Calculated properties

We ran PBEsol on tetragonal Y-Ti-Mn compound YTi2Mn3 (#123) and found that its mean atomic volume is 14.8 Å3/atom. We ran PBEsol on K2TiF4Cl2 (C2/m) (remark: doubtful) and found that its electron band mass is 8.37 m_e. When trigonal B3P2Bi (#156) is calculated with MVS, the near-Fermi-level density of states (DOS, window half-width ≈ 0.4 eV) is 0.073 states/eV per atom. We ran r2SCAN on rhombohedral magnesium cadmium zinc telluride (Mg2Cd2ZnTe5) (#160) (+3.38% shear, axes [0001] and [1-100]) (remark: without LO-TO splitting) and found that its highest Γ-point phonon frequency is 279 1/cm.